{"formula": "4H-SiC(000-1) surface covered with H atoms", "case": "reaction Al(CH3)3(g) + H* → Al(CH3)2* + CH4(g) (exchange with a surface group; the two bonds swap partners) at a surface C atom, cell area 0.98 nm²", "xc": "r2SCAN+rVV10", "d_Al–C (newly formed bond, final state) [Å]": 1.95}